Computed values

At the DFT (r2SCAN) level, tetragonal potassium barium iron selenide (KBa2FeSe4) (I-42m) shows an atomic volume of 30.2 Å3/atom.